Calculated properties

tetragonal Gd₂AgZn(1 1 0) surface [P4/mmm], thickness t = 10.1 Å
functional: r2SCAN meta-GGA
magnetic moment: 3.89 μB per atom

orthorhombic CsRbPdSe₂ [Imm2]
functional: vdW-DF-cx
calculated band gap: 0.82 eV

cubic Ba₂ZrTiO₆ [Fm-3m], antimony atom occupying a titanium lattice site, 1 out of 4
functional: r2SCAN meta-GGA
lattice constant a: 8.219 Å
mean distance from the doped site to its 6 nearest neighbours: 1.987 Å
change in volume per atom: 1.056 %

rhombohedral AgCu₆ [R-3], platinum atom occupying a silver lattice site, 1 out of 4
functional: HSE06 hybrid DFT
substitution energy: -1.00 eV

tetragonal CrCo₅As [P4/mmm], neutral antisite chromium on the arsenic sublattice, 28-atom supercell, elemental reference states
functional: GGA-PBEsol
formation energy: 2.68 eV

ilmenite-type CaSnO₃, bismuth atom occupying a tin lattice site, 1 out of 8
functional: r2SCAN meta-GGA
net spin moment of the cell: 1 μB
largest spin moment on one atom: 0.166 μB

monoclinic ScGa₃Al₃N₇ [Cm], cadmium atom occupying an aluminum lattice site (site 2 of 3), 1 out of 9
functional: HSE06 hybrid DFT
substitution energy: 6.04 eV

Sn₃Te₂S₄, two-dimensional crystal
functional: DFT-LDA
formation energy: -0.28 eV per atom

ScIn2N3 [Immm]
functional: r2SCAN meta-GGA
lattice constant a: 3.269 Å
lattice constant b: 4.652 Å
lattice constant c: 9.711 Å
density: 7.122 g/cm³
mean distance to the nearest neighbour: 2.285 Å
mean distance from Sc to its 6 nearest neighbours: 2.287 Å

hexagonal Y₃PtAu₂In₃ [P-62m]
functional: GGA-PBEsol
remark: without LO-TO splitting
highest zone-center phonon: 174 cm⁻¹

rhombohedral Ga₃AlB₃N₇ [R3m]
functional: B1WC
calculated widest gap near the Fermi level: 3.947 eV
calculated gap between filled and empty levels: 3.947 eV

cubic AcSCl [F-43m]
functional: r²SCAN+D3(BJ)-ATM
calculated widest gap near the Fermi level: 4.126 eV
calculated gap between filled and empty levels: 4.126 eV

Cs4RuO4, (010) film, about 13 Å thick (on the ordered crystal's own axes)
functional: HSE06 hybrid DFT
largest spin moment on one atom: 1.148 μB

Sr2LaInTe4 [P2/m], neutral In-on-Te antisite (next to 2 In, 1 La and 3 Sr), 32-atom cell, from the pure elements
functional: TM
remark: doubtful: it includes the strain energy of another functional's geometry
formation energy: 3.49 eV

rhombohedral K₂Na₂HgAs₂(11-20) surface [R-3m], thickness t = 8.0 Å
functional: HSE06 hybrid DFT
calculated smallest direct gap: 0.922 eV

monoclinic NiSiO₃ [C2/c], neutral nickel vacancy (4-fold site), calculated in a cell of 40 atoms
functional: GGA-PBEsol
remark: doubtful: the moment doesn't fit the electron count, so bands are partly filled on this k-mesh
net spin moment of the cell: 15.18 μB
largest spin moment on one atom: 1.744 μB